Simulation summary

Compound, System, Theory, Remark, Result
clean RuAl(110), "surface Ru atom (bonded to 6 Al and 4 Ru, and to 2 C and Co of the adsorbate; 0.2 Å above the adsorbate-free surface's top heavy atom; one of 2 alike) beside intact adsorbed CoCp2, coverage 1.00 per nm²", r2SCAN ΔSCF on r2SCAN+rVV10 geometries, "its lab check passed, but had no case like this; partly dissociated, with a bond stretched by over 18%; may be in another magnetic state; at best metastable, as a reacted form is lower", binding energy offset of the ruthenium 3d5/2 photoemission peak from the substrate's own peak 0.37 eV; initial-state part of BE(Ru 3d5/2) − BE(substrate Ru 3d5/2) 0.49 eV; Ru 3d5/2 core-level shift from the substrate line (final-state part only) -0.12 eV
"clean (010)-oriented NiSi surface (Pnma convention, b shorter than a and c)", "Ru atom (bonded to H and 6 C, and to 2 Si and Ni of the surface) of intact adsorbed RuCp2, coverage 0.89 per nm²", PBEsol ΔSCF on r2SCAN+rVV10 geometries, "not checked against measurements; the thin slab distorts; the surface is metastable, as it has a lower form; partly dissociated, with a bond stretched by over 18%; less sure for a transition metal in a compound", "core-level Ru 3d5/2 binding-energy shift (relative to Ru bonded to 10 C in gaseous RuCp2, after adding the adsorbate-free surface's work function) -0.99 eV"